| Formula | Space group | System | Theory | Remark | Site energy of P relative to its most favourable site, E_f − E_f,min [eV] |
|---|---|---|---|---|---|
| Nb | Im-3m | P on Nb's site | GGA-PBEsol | not checked against measurements | 0.00 |